According to r2SCAN meta-GGA, Ta-Nb-B-Pd glass (23 at.% Nb, 8 at.% B and 7 at.% Pd, balance Ta) (remark: a learned potential made the glass; this method failed its lab check) has a total thermal conductivity (100 K) of 2.06 W/(m K), a total thermal conductivity (150 K) of 2.94 W/(m K), a total thermal conductivity (200 K) of 3.79 W/(m K), a total thermal conductivity (250 K) of 4.65 W/(m K), a total thermal conductivity (400 K) of 7.26 W/(m K) and a total thermal conductivity (500 K) of 9.02 W/(m K).
At the r2SCAN meta-GGA level, Zr-Nb glass (46 at.% Nb, balance Zr) (remark: a learned potential made the glass; some cells are partly ordered; this method failed its lab check) shows a total thermal conductivity (600 K) of 12.5 W/(m K).
At the r2SCAN meta-GGA level, Ni-Au-B glass (22 at.% Au and 17 at.% B, balance Ni) (remark: a learned potential made the glass; the alloy has partly unmixed; this method failed its lab check) shows a total thermal conductivity (600 K) of 17.2 W/(m K).
At the r2SCAN meta-GGA level, W-Si glass (32 at.% Si, balance W) (remark: a learned potential made the glass; this method failed its lab check) shows a total thermal conductivity (600 K) of 9.07 W/(m K).
According to r2SCAN meta-GGA, Ni-Ir-P glass (18 at.% Ir and 18 at.% P, balance Ni) (remark: a learned potential made the glass; this method failed its lab check) has a total thermal conductivity (100 K) of 2.50 W/(m K), a total thermal conductivity (150 K) of 3.61 W/(m K), a total thermal conductivity (200 K) of 4.67 W/(m K), a total thermal conductivity (250 K) of 5.71 W/(m K), a total thermal conductivity (400 K) of 8.81 W/(m K) and a total thermal conductivity (500 K) of 10.9 W/(m K).
At the r2SCAN meta-GGA level, amorphous Zr50N31Al19 (remark: a learned potential made the glass; this method failed its lab check) shows a total thermal conductivity (600 K) of 5.84 W/(m K).
According to r2SCAN meta-GGA, Zr-Si glass (34 at.% Si, balance Zr) (remark: a learned potential made the glass; this method failed its lab check) has a total thermal conductivity (100 K) of 1.61 W/(m K), a total thermal conductivity (150 K) of 2.28 W/(m K), a total thermal conductivity (200 K) of 2.92 W/(m K), a total thermal conductivity (250 K) of 3.55 W/(m K), a total thermal conductivity (400 K) of 5.43 W/(m K) and a total thermal conductivity (500 K) of 6.70 W/(m K).
According to r2SCAN meta-GGA, La-Ni-P glass (44 at.% Ni and 6 at.% P, balance La) (remark: a learned potential made the glass; this method failed its lab check) has a total thermal conductivity (600 K) of 7.35 W/(m K).
According to r2SCAN meta-GGA, Ta4P glass (remark: a learned potential made the glass; this method failed its lab check) has a total thermal conductivity (100 K) of 1.68 W/(m K), a total thermal conductivity (150 K) of 2.37 W/(m K), a total thermal conductivity (200 K) of 3.04 W/(m K), a total thermal conductivity (250 K) of 3.71 W/(m K), a total thermal conductivity (400 K) of 5.79 W/(m K) and a total thermal conductivity (500 K) of 7.22 W/(m K).
According to r2SCAN meta-GGA, Mo-B-Ti-W glass (30 at.% B, 10 at.% Ti and 6 at.% W, balance Mo) (remark: a learned potential made the glass; this method failed its lab check) has a total thermal conductivity (600 K) of 10.5 W/(m K).
According to r2SCAN meta-GGA, Ni-N-Zr glass (27 at.% N and 19 at.% Zr, balance Ni) (remark: a learned potential made the glass; the alloy has partly unmixed; this method failed its lab check) has a total thermal conductivity (100 K) of 1.41 W/(m K), a total thermal conductivity (150 K) of 1.98 W/(m K), a total thermal conductivity (200 K) of 2.51 W/(m K), a total thermal conductivity (250 K) of 3.03 W/(m K), a total thermal conductivity (400 K) of 4.54 W/(m K) and a total thermal conductivity (500 K) of 5.55 W/(m K).
At the r2SCAN meta-GGA level, amorphous Mo70Ge30 (remark: a learned potential made the glass; some cells are partly ordered; this method failed its lab check) shows a total thermal conductivity (600 K) of 10.3 W/(m K).
At the r2SCAN meta-GGA level, Zr-Ir glass (26 at.% Ir, balance Zr) (remark: a learned potential made the glass; this method failed its lab check) shows a total thermal conductivity (100 K) of 1.94 W/(m K), a total thermal conductivity (150 K) of 2.74 W/(m K), a total thermal conductivity (200 K) of 3.52 W/(m K), a total thermal conductivity (250 K) of 4.29 W/(m K), a total thermal conductivity (400 K) of 6.62 W/(m K) and a total thermal conductivity (500 K) of 8.18 W/(m K).
At the r2SCAN meta-GGA level, Mg7Zn3 glass (remark: a learned potential made the glass; some cells are partly ordered; this method failed its lab check) shows a total thermal conductivity (100 K) of 5.33 W/(m K), a total thermal conductivity (150 K) of 7.95 W/(m K), a total thermal conductivity (200 K) of 10.6 W/(m K), a total thermal conductivity (250 K) of 13.3 W/(m K), a total thermal conductivity (400 K) of 21.6 W/(m K) and a total thermal conductivity (500 K) of 27.2 W/(m K).
At the r2SCAN meta-GGA level, Ni-Y-Si glass (36 at.% Y and 8 at.% Si, balance Ni) (remark: a learned potential made the glass; this method failed its lab check) shows a total thermal conductivity (600 K) of 8.38 W/(m K).
According to r2SCAN meta-GGA, amorphous W56N39Zr5 (remark: a learned potential made the glass; this method failed its lab check) has a total thermal conductivity (100 K) of 1.26 W/(m K), a total thermal conductivity (150 K) of 1.78 W/(m K), a total thermal conductivity (200 K) of 2.27 W/(m K), a total thermal conductivity (250 K) of 2.77 W/(m K), a total thermal conductivity (400 K) of 4.27 W/(m K) and a total thermal conductivity (500 K) of 5.29 W/(m K).